DFT results

crystal; space group; system; lab value; method; remark; surface energy [J/m²]
Y6MnSn2; P-62m; (10-10) surface, 20.9 Å film; -; MACE-MPA-0 (machine-learned potential); -; 0.92
(100)-oriented In4GaAsSb4 surface; Imm2; 9.0 Å thick film; -; r2SCAN; -; 0.46
(11-20)-oriented Sr2CuGa surface; R3m; 6.5 Å thick film; -; PET-MAD-S 1.6 (machine-learned potential); -; 0.67
Y2ScAlO6; R-3; (11-20) surface, 10.9 Å film; -; MACE-MPA-0 (machine-learned potential); -; 1.04
AgFeO2 (silver iron oxide); C2/c; (001) face, 7.4 Å thick film; -; CHGNet 0.3.0 (machine-learned potential); -; 0.38
Sc3InGaN5; Imm2; (010) surface, 6.8 Å film; -; r2SCAN; -; 1.12
VPd3; Pm-3m; (111) surface, 8.9 Å film; -; PET-OMat-S (machine-learned potential); -; 1.46
(100)-oriented CuAl2-type Ta2Ni surface; -; 6.2 Å thick film; -; PBEsol; -; 3.10
(100)-oriented CaCu2As2 surface; P4/nmm; 4.1 Å thick film; -; HSE06; doubtful: it includes the strain energy of another functional's geometry; 0.72
(11-20)-oriented ScCuOS surface; R-3m; 7.2 Å thick film; -; HSE06; -; 0.72
V4W; R-3m; (11-20) surface, 8.5 Å film; -; r2SCAN+SOC; -; 2.81
(110)-oriented cubic zinc dioxide surface; -; 6.9 Å thick film; -; PBEsol; -; 1.31
MgC2 (magnesium dicarbide); P42/mnm; (100) face, 15.7 Å thick film; -; LDA; doubtful: it includes the strain energy of another functional's geometry; 1.36
(110)-oriented IrCoGa2 surface; P4/mmm; 6.3 Å thick film; -; PBEsol; -; 1.64
α-cristobalite SiO2; P41212; (101) surface, 8.2 Å film; SiO2 (phase not stated): mean surface energy 0.2577 J/m² (powder, filler surface in air, sum of dispersion and polar components, gravimetric wetting measurement); r2SCAN; -; 1.20
(110)-oriented Pt5Al surface; P4/mmm; 7.9 Å thick film; -; LDA; doubtful: it includes the strain energy of another functional's geometry; 2.20